OH-terminated amorphous SiO2 (4.1 OH nm⁻²), reaction O-H* + RuO4 → O-RuO3(OH)* at a full inhibitor layer of pivalic acid (bound by tBuCOOH + OH* → C5H9O2* + H2O; 2.8 per nm²), less one molecule per cell,, A = 1.45 nm², P = 10 Pa
functional: transition-state theory on optB88-vdW//r2SCAN+rVV10
remark: not checked against measurements; one patch of a glass that a learned potential made; the product can fall back, so it assumes a further step that takes 1 s; the slab has a lower form; with estimated vibrations
log10 of the net rate per site in s⁻¹, ignoring competing reactions (150 °C): -19.2
log10 of the net rate per site in s⁻¹, ignoring competing reactions (250 °C): -17.9
log10 of the net rate per site in s⁻¹, ignoring competing reactions (350 °C): -16.9

2H-WSe2 (#194), vacancy on the tungsten sublattice next to a vacancy on the selenium sublattice (V_W–V_Se), 2H polytype, at the measured lattice, charge 0, atom: W with 5 Se at 2.41 to 2.59 Å and 1 W at 2.90 Å, 2.4 Å from the defect
functional: r2SCAN
Bader charge of W (ground state): 1.02 e
change in the Bader charge of W (from the perfect crystal): -0.06 e

amorphous mixed oxide of indium, gallium and zinc in the atomic proportions 1:3:6, O atom (neighbours Ga at 1.86 Å (which has 4 O), Ga at 1.86 Å (4 O), Zn at 2.06 Å (4 O); 2.3 Å from the defect) at an O vacancy (charge +2; the missing O was bonded to 1 In, 1 Ga and 1 Zn; nearest metals Ga at 2.3 Å, Zn at 2.4 Å, In at 2.5 Å, Ga at 2.7 Å and Zn at 3.2 Å)
functional: r2SCAN ΔSCF
remark: not checked against measurements; a learned potential made the glass; without the cell's charged background, about 0.2 eV higher per unit of positive charge
core-level O 1s binding-energy shift (relative to its element's mean in the defect-free film): 0.14 eV

amorphous In-Ga-Zn oxide (In:Ga:Zn = 5:1:6), Zn atom (bonded to 4 O; 2.76 Å from the defect) at an O vacancy (charge 0; the missing O was bonded to 1 In, 1 Ga and 2 Zn; nearest metals Ga at 1.5 Å, In at 2.0 Å, Zn at 2.1 Å, Zn at 2.8 Å and Zn at 2.9 Å)
functional: HSE06 on r2SCAN geometries
remark: such values missed their lab check; a learned potential made the glass; the sign means little, as η is near 1
quadrupole coupling C_Q of ⁶⁷Zn: 23.4 MHz

SnS-type SnTe monolayer, at +2% biaxial strain, uniform polarization reversal at fixed lattice, s is the path length over all atoms
functional: r2SCAN+rVV10
remark: not checked against measurements
polar displacement of the metals along the armchair axis at s = 0.08 Å: 0.27 Å
polar displacement of the metals along the armchair axis at s = 0.18 Å: 0.22 Å
polar displacement of the metals along the armchair axis at s = 0.27 Å: 0.15 Å
polar displacement of the metals along the armchair axis at s = 0.34 Å: 0.09 Å
polar displacement of the metals along the armchair axis at s = 0.44 Å: 0.00 Å

shorted metal-ferroelectric-metal structure of Pca2_1 ZrO2(001) with V-terminated VN(111) as top and bottom electrodes, thickness: 8 cation planes, electrodes: VN (B1) strained to the film, model: abrupt single-domain, P reference: cubic fluorite
functional: HSE06 band edges on the r2SCAN+rVV10 line-up
remark: this method missed its lab check; the electrode is strained by up to 5.0%
electron barrier (interface that the polarization points away from): 1.60 eV
electron barrier (interface that the polarization points toward): 1.80 eV
hole barrier (interface that the polarization points away from): 3.96 eV
hole barrier (interface that the polarization points toward): 3.76 eV

CH2C(C)C adsorbed on Ni(111)
functional: optB88-vdW//rev-vdW-DF2
remark: the same calculation in rev-vdW-DF2 missed its lab check
formation energy (against CH4(g) and H2(g)): 5.84 eV

Ga_Pd in the outermost atomic layer of Pd(100)
functional: rev-vdW-DF2
height of Ga above the clean surface's top atoms: -0.11 Å
displacement of Ga from the lattice site: 0.11 Å
distance from Ga to the nearest Pd: 2.66 Å
Bader charge of Ga: 0.57 e
largest displacement of a host atom: 0.08 Å

neutral loss of NCO on electron ionization of gaseous AlCl(NCO) (products: AlCl⁺ + NCO + 2 e⁻)
functional: r2SCAN-D4//ωB97X-D3(BJ)
remark: not checked against measurements
thermochemical threshold energy at 0 K: 12.37 eV

InGaZnO4 (amorphous, low density, 4.75 g/cm³), O atom (bonded to 2 In, 1 Ga and 1 Zn; 3.50 Å from the defect) at an O vacancy holding one H (charge +1; as H on metal; the missing O was bonded to 2 In and 1 Ga; nearest metals Ga at 1.8 Å, In at 2.3 Å, In at 2.4 Å, Ga at 3.3 Å and Zn at 3.4 Å)
functional: HSE06 on r2SCAN geometries
remark: such values missed their lab check; a learned potential made the glass; the sign means little, as η is near 1
quadrupole coupling C_Q of ¹⁷O: 3.84 MHz

Si(100)-(2×1):F with one F on each dimer atom, etch step (*Si)2(*SiF)Si• + IF5(g) → (*Si)2(*SiF)SiF + IF4(g) (the dangling bond taking F from IF5), surface area of 1.18 nm² per cell
functional: HSE06-D3(BJ)//r2SCAN+rVV10 with a ωB97M-V cluster correction
remark: not checked against measurements
adsorption energy before reaction (negative if bound): -0.51 eV
reaction energy (from the separated reactants to the separated products): -1.78 eV
reaction energy (from the separated reactants to the adsorbed products, before desorption): -2.20 eV
desorption energy of the gaseous product: 0.42 eV

a vacancy of Pd in amorphous Pd80Si20, mean over sites
functional: PBEsol on r2SCAN geometries
remark: not checked against measurements; a learned potential made the glass; sites were chosen for an easy hop of the host's atom
formation energy (against bulk Pd): 1.53 eV